Task: estimate the PBEsol result for tetragonal ordered Hg0.2Zn0.8S [I-4].
Answer: hole effective mass (harmonic mean over directions) 0.310 m₀

Task: estimate the LDA result for tetragonal manganese palladium antimonide (MnPd5Sb) [P4/mmm].
Answer: magnetization M 0.6 Bohr magnetons per atom

Q: What does r2SCAN give for hexagonal calcium silver mercury arsenide (Ca2AgHgAs2) [P-6m2]?
A: The formation energy per atom is -0.7 eV per atom.

Q: What does r2SCAN give for L12 TiPd3 ((111) in-plane biaxial strain of +2.4%, no out-of-plane cell relaxation) (remark: without LO-TO splitting)?
A: The maximum zone-center phonon frequency (no LO-TO splitting) is 197 cm^-1.